DFT-r2SCAN run on NbVNi4 [C2/m] finished: unsigned quadrupole coupling constant (QCC) of V = 1.57 MHz, highest nuclear quadrupole resonance frequency of vanadium = 0.326 MHz
DFT-r2SCAN run on orthorhombic AgPd8Si2 [Immm, #71] finished: palladium 4d density of states at the Fermi energy per eV per palladium atom = 0.27, silver 4d density of states at the Fermi energy per eV per silver atom = 0.12, silicon 3p density of states at the Fermi energy per eV per silicon atom = 0.35
DFT-r2SCAN run on tetragonal NiCa2SrBa [P4/mmm, #123] finished: colour parameter L* = 75, CIELAB a* = 2, yellowness (b*) = -5, CIELAB chroma C* = 5
DFT-r2SCAN run on CdTcO4Br [C2/m] finished: calculated density = 3.97 g/cm^3
DFT-r2SCAN run on hexagonal ZrHf2Sc6 [P-6m2, #187] finished: magnitude of m_s(Sc) with SOC = 0.28 μ_B, net spin moment μ_S from a spin-orbit calculation = 2.82 μB per formula unit
r²SCAN+rVV10 run on monoclinic YBa3Sb3 [C2/c, #15] finished: electron effective mass for density of states calculations = 0.66 m₀, conduction band effective density of states N_c at 300 K = 1.3e+19 cm⁻³, splitting between the lowest and second-lowest conduction bands = 0.36 eV, valence-band hole effective mass = 0.23 m₀, DOS effective mass m*_DOS (holes) = 0.24 m₀, effective density of states for holes at T = 300 K = 3e+18 cm⁻³
r²SCAN+rVV10 run on monoclinic PtPdSe4 [P2/m, #10] finished: imaginary part of the interband dielectric function at 0.5 eV = 22, imaginary part of the interband dielectric function at 0.75 eV = 30, imaginary part of the interband dielectric function at 1 eV = 43, imaginary part of the interband dielectric function at 1.25 eV = 40, imaginary part of the interband dielectric function at 1.5 eV = 27, imaginary part of the interband dielectric function at 2 eV = 26
DFT-r2SCAN run on tetragonal Ga4Au3PtY2 [P-4m2, #115] finished: Fermi-level DOS including spin-orbit effects = 0.45 per eV per atom